We ran DFT (PBE) on Na2In2S3 (space group C2/m) and found that its V/N is 25.5 A^3/atom.